Task: estimate the r2SCAN result for Na3TaS4 (space group I-42m).
Answer: ΔHf -1.3 eV atom⁻¹

Task: estimate the r2SCAN result for ZrHf₂SiC₄ (space group P3m1) (P3m1 order with 10% unlike pairs).
Answer: ΔHf -0.3 eV atom⁻¹

Task: estimate the MACE-MPA-0 (machine-learned potential) result for InB₃AsSb₃ (space group Amm2).
Answer: ΔHf 0.4 eV atom⁻¹

Task: estimate the PBEsol result for Ba4Hf3Se10 (space group I4/mmm).
Answer: ΔHf -1.7 eV atom⁻¹

Q: What does LDA give for Ca2MnO3Br (space group P4/nmm) (remark: not the ground state; doubtful: it includes the strain energy of another functional's geometry)?
A: The ΔHf is -2.7 eV atom⁻¹.

Task: estimate the r2SCAN result for Al₂CuAu₆ (space group C2/m).
Answer: ΔHf -0.2 eV atom⁻¹

Task: estimate the AM05 result for AgPbI3 (space group Cmcm).
Answer: ΔHf -0.6 eV atom⁻¹

Q: What does MS-PBEl give for Sn₂GaLu (space group P4/nmm) (remark: doubtful: it includes the strain energy of another functional's geometry)?
A: The ΔHf is -0.4 eV atom⁻¹.